Simulation summary

crystal; symmetry; theory; calculated electronic band gap [eV]
orthorhombic NbV; Cmmm; rVV10; 0.00